Computed values

## amorphous phase of In-Ga-Zn-O with 5:1:3 cation stoichiometry, O atom (of a hydroxyl; neighbours Zn at 2.04 Å (which has 5 O), In at 2.13 Å (6 O), In at 2.47 Å (4 O); H at 0.985 Å; 0.98 Å from the defect) at interstitial H (charge -1; as a hydroxyl; nearest metals Zn at 2.4 Å, In at 2.5 Å, In at 2.6 Å, In at 2.9 Å and In at 3.1 Å)
LAK ΔSCF on r²SCAN geometries results
remark: a learned potential made the glass; it may ionize in a larger cell; metals trap two of the electrons, and in HSE06 such forms are almost never as stable as charge +1; includes a lasting rearrangement of the glass; without the cell's charged background, about 0.2 eV higher per unit of positive charge
O 1s core-level shift (CLS) from the mean O binding energy in the pristine film: 1.28 eV

## SiO2 on Si(001) (model 3), O atom (bonded to 2 Si at 1.63 to 1.65 Å with an angle of 135°; 2.7 Å from the defect's centre; 1.2 Å into the amorphous SiO2 from the interface) at a Si dangling bond (backed by three Si, a centre of the Pb family) with N in place of the Si (charge 0; 1.1 Å into the Si from the interface) in a stack
HSE06 ΔSCF results
remark: atoms' shifts narrowly missed their lab check; one small model of the interface
O 1s XPS peak shift toward higher binding energy from the average position inside the amorphous SiO₂ before the defect is introduced: -0.61 eV

## Al₂O₃ on the In-terminated InAs(001) surface, O atom (bonded to 2 Al at 1.72 to 1.74 Å with an angle of 126°; 5.6 Å into the amorphous Al2O3 from the interface) in a stack
PBEsol ΔSCF on HSE06 geometries results
remark: atoms' shifts narrowly missed their lab check; one small model of the interface
ΔBE(O 1s) vs. the amorphous Al₂O₃ interior mean: -1.01 eV
initial-state shift ΔE_B of the O 1s level relative to its mean in the interior of the amorphous Al₂O₃: -0.82 eV
final-state term of ΔE_B(O 1s) relative to the mean line inside the a-Al₂O₃: -0.19 eV

## α-quartz SiO2 (space group P3221), vacancy of Si next to interstitial H, charge -1, atom: O with 1 Si at 1.56 Å, 1.4 Å from the defect
r²SCAN ΔSCF results
remark: such values missed their lab check
O 1s XPS chemical shift relative to the defect-free host: -3.89 eV
O 1s initial-state CLS vs. defect-free bulk: -3.35 eV
core-hole screening component of the oxygen 1s XPS chemical shift vs. the defect-free crystal: -0.54 eV

## non-crystalline InGaZnO₄, O atom (neighbours Ga at 1.89 Å (which has 4 O), Ga at 2.05 Å (5 O), In at 2.32 Å (5 O), In at 2.35 Å (5 O); 2.8 Å from the defect) at an O vacancy (charge 0; the missing O was bonded to 3 In and 1 Zn; nearest metals Zn at 1.6 Å, In at 1.6 Å, In at 2.3 Å, In at 2.5 Å and Ga at 3.6 Å)
r²SCAN ΔSCF results
remark: not checked against measurements; a learned potential made the glass
O 1s core-level shift (CLS) from the mean O binding energy in the pristine film: 0.24 eV

## orthorhombic Hf0.5Zr0.5O2(100) on amorphous Al2O3, O atom (bonded to 2 Zr at 2.04 to 2.18 Å and 1 Hf at 2.12 Å; 5.8 Å into the orthorhombic Hf0.5Zr0.5O2 from the interface) in a stack
PBEsol ΔSCF on HSE06 geometries results
remark: atoms' shifts narrowly missed their lab check; one small model of the interface; the alloy is an ordered stand-in
O 1s core-level shift relative to the mean binding energy inside orthorhombic Hf₀.₅Zr₀.₅O₂: -0.13 eV
initial-state part of the O 1s shift (relative to the mean line inside the orthorhombic Hf0.5Zr0.5O2): -0.09 eV
final-state (screening) part of the O 1s shift (relative to the mean line inside the orthorhombic Hf0.5Zr0.5O2): -0.04 eV

## amorphous InGaZnO₄ capped with amorphous SiO₂ (model no. 2), O atom (bonded to 1 H at 0.98 Å and 1 Si at 1.66 Å with an angle of 114°; bonded to the added H; 0.5 Å into the amorphous InGaZnO4 from the interface) at an O vacancy with added H (charge +3; 0.4 Å into the amorphous InGaZnO4 from the interface) in a stack
PBEsol ΔSCF on HSE06 geometries results
remark: atoms' shifts narrowly missed their lab check; one small model of the interface; includes a wider rearrangement of the stack; atoms move off their sites; the passivant doesn't stay bonded at the defect
O 1s XPS peak shift toward higher binding energy from the average position inside the amorphous InGaZnO₄ before the defect is introduced: 3.34 eV
initial-state O 1s CLS vs. the mean line of the defect-free a-InGaZnO₄ interior: 1.91 eV
ΔBE(O 1s), final-state component, w.r.t. avg. BE inside defect-free a-InGaZnO₄: 1.43 eV

## bare NiAl(110), O atom (in C3NiO3; bonded to C; O-C 1.17 Å; one of 2 alike) of reacted Ni(CO)4 (split into C3NiO3 (on Al and Ni) and CO (on Ni)), coverage 1.08 per nm²
RPBE ΔSCF on r²SCAN+rVV10 geometries results
remark: not checked against measurements; other products may be lower
O 1s BE shift (after adding the work function of the surface without adsorbates, reference: O attached to C in Ni(CO)₄ vapor): -4.11 eV

## SiO2 on the polar faces of GaN, O atom (bonded to 2 Si at 1.61 to 1.63 Å with an angle of 143°; 4.8 Å from the defect's centre; 3.2 Å into the amorphous SiO2 from the interface at the Ga face (0001) of GaN) at an O vacancy (charge 0; 1.2 Å into the amorphous SiO2 from the interface at the Ga face (0001) of GaN) in a stack
r²SCAN ΔSCF on HSE06 geometries results
remark: atoms' shifts narrowly missed their lab check; one small model of the interface
O 1s XPS peak shift toward higher binding energy from the average position inside the amorphous SiO₂ before the defect is introduced: -0.18 eV

## non-crystalline Ga₂O₃, O atom (neighbours Ga at 1.87 Å (which has 4 O), Ga at 1.88 Å (4 O), Ga at 1.92 Å (4 O); 3.11 Å from the defect) at an O vacancy holding one H (charge +1; as H on metal; the missing O was bonded to 3 Ga; nearest metals Ga at 1.9 Å, Ga at 2.2 Å, Ga at 2.3 Å, Ga at 3.3 Å and Ga at 3.7 Å)
LAK ΔSCF on r²SCAN geometries results
remark: not checked against measurements; a learned potential made the glass; without the cell's charged background, about 0.2 eV higher per unit of positive charge
O 1s core-level shift (CLS) from the mean O binding energy in the pristine film: 0.78 eV

## amorphous gallium zinc oxide with an atomic Ga:Zn ratio of 1:2, O atom (neighbours Ga at 1.81 Å (which has 4 O), Zn at 1.97 Å (4 O), Zn at 2.00 Å (4 O); 2.54 Å from the defect) at interstitial H (charge -1; as H on metal; nearest metals Ga at 1.5 Å, Zn at 2.2 Å, Zn at 2.3 Å, Zn at 2.9 Å and Zn at 3.4 Å)
LAK ΔSCF on r²SCAN geometries results
remark: not checked against measurements; a learned potential made the glass; usually not the lowest form at this charge; without the cell's charged background, about 0.2 eV higher per unit of positive charge
O 1s core-level shift (CLS) from the mean O binding energy in the pristine film: -0.18 eV

## amorphous In-Ga-Zn oxide (In:Ga:Zn = 2:1:2), O atom (of a hydroxyl; neighbours Zn at 1.91 Å (which has 4 O), Zn at 2.03 Å (4 O), In at 2.28 Å (6 O); H at 1.017 Å; 1.02 Å from the defect) at interstitial H (charge -1; as a hydroxyl; nearest metals Zn at 2.4 Å, In at 2.5 Å, Zn at 2.7 Å, Zn at 2.7 Å and In at 2.9 Å)
r²SCAN ΔSCF results
remark: a learned potential made the glass; metals trap two of the electrons, and in HSE06 such forms are almost never as stable as charge +1; includes a lasting rearrangement of the glass; without the cell's charged background, about 0.2 eV higher per unit of positive charge
O 1s core-level shift (CLS) from the mean O binding energy in the pristine film: 1.58 eV

## amorphous ZrO2 on amorphous Al2O3, O atom (bonded to 3 Al at 1.75 to 2.04 Å; 3.5 Å from the defect's centre; 3.3 Å into the amorphous Al2O3 from the interface) at interstitial H (charge -1; 2.0 Å into the amorphous Al2O3 from the interface) in a stack
r²SCAN ΔSCF on HSE06 geometries results
remark: atoms' shifts narrowly missed their lab check; one small model of the interface; includes a wider rearrangement of the stack; includes this model's interface dipole
O 1s XPS peak shift toward higher binding energy from the average position inside the amorphous ZrO₂ before the defect is introduced: 0.52 eV

## alpha-aluminium oxide (space group R3̄c), F_{O}-V_{O} pair, charge +1, atom: O with 4 Al at 1.88 to 1.96 Å, 2.6 Å from the defect
PBEsol ΔSCF on r²SCAN geometries results
remark: such values missed their lab check
O 1s XPS chemical shift relative to the defect-free host: 0.48 eV

## amorphous ZrO2 on amorphous SiO2, O atom (bonded to 3 Zr at 2.04 to 2.10 Å; 6.1 Å into the amorphous ZrO2 from the interface) in a stack
PBEsol ΔSCF on HSE06 geometries results
remark: atoms' shifts narrowly missed their lab check; one small model of the interface
ΔBE(O 1s) vs. the amorphous ZrO₂ interior mean: -0.05 eV
initial-state shift ΔE_B of the O 1s level relative to its mean in the interior of the amorphous ZrO₂: -0.04 eV
final-state term of ΔE_B(O 1s) relative to the mean line inside the a-ZrO₂: -0.01 eV

## amorphous In-Ga-Zn oxide (In:Ga:Zn = 5:1:6), O atom (neighbours Zn at 1.92 Å (which has 4 O), Zn at 1.99 Å (3 O), Zn at 2.09 Å (4 O); H at 2.29 Å; 1.69 Å from the defect) at an O vacancy holding one H (charge -1; as H on metal; the missing O was bonded to 1 In, 1 Ga and 2 Zn; nearest metals Zn at 1.9 Å, Ga at 1.9 Å, In at 2.2 Å, Zn at 2.3 Å and Zn at 3.4 Å)
HSE06 ΔSCF on r²SCAN geometries results
remark: not checked against measurements; a learned potential made the glass; it may ionize in a larger cell; metals trap two of the electrons, and in HSE06 such forms are almost never as stable as charge +1; without the cell's charged background, about 0.2 eV higher per unit of positive charge
O 1s core-level shift (CLS) from the mean O binding energy in the pristine film: -1.51 eV

## (1̄11)-oriented monoclinic HfO₂ after surface hydroxylation (2.3 × 10¹⁴ terminal and 2.3 × 10¹⁴ bridging OH groups/cm²), O atom (bonded to C, and to Hf of the surface) of intact adsorbed EtCOOH, at a coverage of 0.76/nm²
PBEsol ΔSCF on r²SCAN+rVV10 geometries results
remark: not checked against measurements; at best metastable, as a reacted form is lower
core-level O 1s binding-energy shift (relative to O bonded to C in gaseous EtCOOH): -0.66 eV

## surface-hydroxylated m-ZrO₂(1̄11) (4.5 OH_br/nm²), O atom (in C4H10O3P; bonded to P, and to Zr of the surface) of reacted BuPO3H2 (split into C4H10O3P (on Zr) and H (on O)), at a coverage of 0.75/nm²
r²SCAN ΔSCF on r²SCAN+rVV10 geometries results
remark: not checked against measurements; other products may be lower
core-level O 1s binding-energy shift (relative to O bonded to P in gaseous BuPO3H2): -0.72 eV
initial-state part of the O 1s shift (relative to O bonded to P in gaseous BuPO3H2): 0.94 eV
final-state (screening) part of the O 1s shift (relative to O bonded to P in gaseous BuPO3H2): -1.66 eV

## amorphous HfO2 on amorphous InGaZnO4, O atom (bonded to 1 Ga at 1.92 Å, 1 Zn at 1.97 Å and 1 In at 2.07 Å; 6.4 Å into the amorphous InGaZnO4 from the interface) in a stack
PBEsol ΔSCF on HSE06 geometries results
remark: atoms' shifts narrowly missed their lab check; one small model of the interface
ΔBE(O 1s) vs. the amorphous InGaZnO₄ interior mean: -0.44 eV
initial-state shift ΔE_B of the O 1s level relative to its mean in the interior of the amorphous InGaZnO₄: -0.33 eV
final-state term of ΔE_B(O 1s) relative to the mean line inside the a-InGaZnO₄: -0.11 eV

## amorphous Si₃N₄ with areal densities of 4.3 × 10¹⁴ NH₂/cm² and 4.3 × 10¹⁴ NH/cm², O atom (in C2F3O2; bonded to C, and to Si of the surface) of reacted CF3COOH (split into C2F3O2 (on Si) and H (on N)), at a coverage of 0.86/nm²
r²SCAN ΔSCF on r²SCAN+rVV10 geometries results
remark: not checked against measurements; one small patch, and a learned potential made the glass; the surface is metastable, as it has a lower form; other products may be lower
O 1s binding energy shift relative to O bonded to C in gas-phase CF₃COOH: -1.69 eV
initial-state O 1s chemical shift referenced to C-bonded O in the free CF₃COOH molecule: -0.08 eV
core-hole screening part of the O 1s CLS relative to O bonded to C in an isolated CF₃COOH molecule: -1.61 eV

## HfZrO₄ (hafnium zirconate) (space group Pc), Hᵢ, polar orthorhombic phase, Hf and Zr in alternate (001) planes, charge -1, atom: O with 2 Hf at 2.07 to 2.26 Å, 2 Zr at 2.13 to 2.49 Å and 2 O at 2.52 Å, 2.1 Å from the defect
HSE06 ΔSCF on r²SCAN geometries results
remark: such values missed their lab check
O 1s XPS chemical shift vs. the equivalent site in the defect-free crystal: -0.17 eV
O 1s core-level binding energy shift relative to the average over O sites in the perfect crystal: -0.41 eV

## monoclinic HfO2(010) between TiN(001) electrodes with 3.7 more O per nm², O atom (bonded to 1 Al at 1.87 Å, 2 Hf at 2.08 to 2.56 Å and 1 Ti at 2.08 Å; bonded to the added Al; 2.0 Å into the monoclinic HfO2(010) from the electrode's outer plane) at Al on N's site (2.4 Å into the monoclinic HfO2(010) from the electrode's outer plane) in a stack
r²SCAN ΔSCF results
remark: atoms' shifts narrowly missed their lab check; one small model of the interface; includes a wider rearrangement of the stack; atoms move off their sites; the shift's zero is unsure by a few tenths of an eV
O 1s core-level shift relative to the mean binding energy 3 to 5.5 Å from the metal in defect-free monoclinic HfO₂(010): 0.30 eV

## rutile germanium oxide (space group P4₂/mnm), As_{Ge}-Hᵢ pair, charge 0, atom: O with 2 Ge at 1.82 to 1.84 Å and 1 As at 2.10 Å, 2.1 Å from the defect
r²SCAN ΔSCF results
remark: such values missed their lab check
O 1s XPS chemical shift relative to the defect-free host: -0.80 eV
O 1s initial-state CLS vs. defect-free bulk: -0.55 eV
core-hole screening component of the oxygen 1s XPS chemical shift vs. the defect-free crystal: -0.25 eV

## amorphous indium gallium oxide with an atomic In:Ga ratio of 1:5, O atom (of a hydroxyl; neighbours Ga at 1.85 Å (which has 4 O), Ga at 1.97 Å (5 O); H at 1.019 Å; 1.02 Å from the defect) at interstitial H (charge -1; as a hydroxyl; nearest metals Ga at 2.5 Å, Ga at 2.5 Å, Ga at 2.7 Å, Ga at 3.0 Å and Ga at 3.1 Å)
HSE06 ΔSCF on r²SCAN geometries results
remark: a learned potential made the glass; metals trap two of the electrons, and in HSE06 such forms are almost never as stable as charge +1; includes a lasting rearrangement of the glass; without the cell's charged background, about 0.2 eV higher per unit of positive charge
O 1s core-level shift (CLS) from the mean O binding energy in the pristine film: 0.63 eV

## amorphous indium zinc oxide with an atomic In:Zn ratio of 1:3, O atom (of a hydroxyl; neighbours Zn at 2.05 Å (which has 4 O), Zn at 2.06 Å (4 O), Zn at 2.08 Å (5 O); H at 0.985 Å; 0.98 Å from the defect) at interstitial H (charge +1; as a hydroxyl; nearest metals Zn at 2.5 Å, Zn at 2.5 Å, Zn at 2.6 Å, Zn at 2.6 Å and Zn at 2.6 Å)
HSE06 ΔSCF on r²SCAN geometries results
remark: a learned potential made the glass; includes a lasting rearrangement of the glass; without the cell's charged background, about 0.2 eV higher per unit of positive charge
O 1s core-level shift (CLS) from the mean O binding energy in the pristine film: 1.37 eV

## clean C54-TiSi₂(001), O atom (bonded to H and C, and to Ti of the surface) of intact adsorbed EtOH, at a coverage of 0.64/nm²
r²SCAN ΔSCF on r²SCAN+rVV10 geometries results
remark: not checked against measurements; the thin slab distorts; the surface is metastable, as it has a lower form
core-level O 1s binding-energy shift (relative to O bonded to H and C in gaseous EtOH, after adding the adsorbate-free surface's work function): -0.83 eV
initial-state part of the O 1s shift (relative to O bonded to H and C in gaseous EtOH, after adding the adsorbate-free surface's work function): 2.15 eV
final-state (screening) part of the O 1s shift (relative to O bonded to H and C in gaseous EtOH, after adding the adsorbate-free surface's work function): -2.98 eV

## amorphous phase of In-Ga-Zn-O with 1:3:2 cation stoichiometry, O atom (neighbours Ga at 1.83 Å (which has 4 O), Ga at 1.85 Å (4 O), Zn at 1.94 Å (5 O); 2.35 Å from the defect) at interstitial H (charge -1; as H on metal; nearest metals Zn at 1.6 Å, In at 2.1 Å, Ga at 2.4 Å, Ga at 3.1 Å and Ga at 3.2 Å)
HSE06 ΔSCF on r²SCAN geometries results
remark: not checked against measurements; a learned potential made the glass; usually not the lowest form at this charge; includes a lasting rearrangement of the glass; without the cell's charged background, about 0.2 eV higher per unit of positive charge
O 1s core-level shift (CLS) from the mean O binding energy in the pristine film: -0.29 eV

## rhombohedral LaAlO3 (space group R-3c), Mg on Al's site, charge -1, atom: O with 1 Al at 1.84 Å, 1 Mg at 2.00 Å and 4 La at 2.46 to 2.88 Å, 2.0 Å from the defect
PBEsol ΔSCF on r²SCAN geometries results
remark: such values missed their lab check
O 1s XPS chemical shift relative to the defect-free host: -0.49 eV

## amorphous phase of In-Ga-Zn-O with 1:1:4 cation stoichiometry, O atom (of a hydroxyl; neighbours Ga at 1.89 Å (which has 4 O), Zn at 2.05 Å (3 O), Zn at 2.26 Å (5 O); H at 0.976 Å; 0.98 Å from the defect) at interstitial H (charge -1; as a hydroxyl; nearest metals Zn at 2.4 Å, Zn at 2.5 Å, Ga at 2.5 Å, Ga at 2.8 Å and In at 3.2 Å)
HSE06 ΔSCF on r²SCAN geometries results
remark: a learned potential made the glass; it may ionize in a larger cell; metals trap two of the electrons, and in HSE06 such forms are almost never as stable as charge +1; includes a lasting rearrangement of the glass; without the cell's charged background, about 0.2 eV higher per unit of positive charge
O 1s core-level shift (CLS) from the mean O binding energy in the pristine film: 1.50 eV

## amorphous phase of In-Ga-Zn-O with 4:1:1 cation stoichiometry, O atom (neighbours In at 2.08 Å (which has 5 O), In at 2.16 Å (6 O), In at 2.17 Å (6 O), In at 2.50 Å (6 O)), no defects, quench #2
r²SCAN ΔSCF results
remark: not checked against measurements; a learned potential made the glass
O 1s core-level shift (CLS) from the mean O binding energy in the pristine film: -0.32 eV

## HfO₂ (amorphous) on WS₂ (monolayer), O atom (bonded to 2 Hf at 1.92 to 1.97 Å with an angle of 136°; 6.6 Å into the amorphous HfO2 from the interface) in a stack
PBEsol ΔSCF on HSE06+D3(BJ) geometries results
remark: atoms' shifts narrowly missed their lab check; one small model of the interface
ΔBE(O 1s) vs. the amorphous HfO₂ interior mean: -0.50 eV
initial-state shift ΔE_B of the O 1s level relative to its mean in the interior of the amorphous HfO₂: -0.45 eV
final-state term of ΔE_B(O 1s) relative to the mean line inside the a-HfO₂: -0.05 eV

## amorphous In-Ga-Zn oxide (In:Ga:Zn = 2:2:1), O atom (of a hydroxyl; neighbours Zn at 1.99 Å (which has 4 O), In at 2.12 Å (6 O), In at 2.55 Å (6 O); H at 0.985 Å; 0.98 Å from the defect) at interstitial H (charge +1; as a hydroxyl; nearest metals Zn at 2.5 Å, Zn at 2.7 Å, Ga at 2.8 Å, In at 2.8 Å and In at 2.9 Å)
LAK ΔSCF on r²SCAN geometries results
remark: a learned potential made the glass; without the cell's charged background, about 0.2 eV higher per unit of positive charge
O 1s core-level shift (CLS) from the mean O binding energy in the pristine film: 1.38 eV